crystal & symmetry & method & remark & energy of mixing from Ti and Al in the P63/mmc structure [meV/atom] \\
\hline
Ti$_5$Al & P$\bar{6}$2m & MACE-MPA-0 (machine-learned potential) & doubtful: the cell and its end members may not have kept one structure & -159.5 \\